First-principles data

Q: What does r2SCAN give for GeS2O6 [No. 14]?
A: The volume is 13.0 Å³/atom.

Q: What does SevenNet-l3i5 (machine-learned potential) give for MgAg5Cd4 [No. 123] (remark: doubtful: it relaxed to a cell whose proportions differ from the given one's by over 8%)?
A: The formation energy is -0.11 eV/atom.

Q: What does SevenNet-l3i5 (machine-learned potential) give for Sc4InN5 [No. 71]?
A: The lowest optical phonon at the zone centre (negative if imaginary) is 112.8 cm⁻¹.

Q: What does PBEsol give for Sc6InGaN8 [No. 71] (remark: doubtful: it includes the strain energy of another functional's geometry)?
A: The energy of mixing from Sc3InN4 and Sc3GaN4 in the Cmmm structure is 7.187 meV/atom.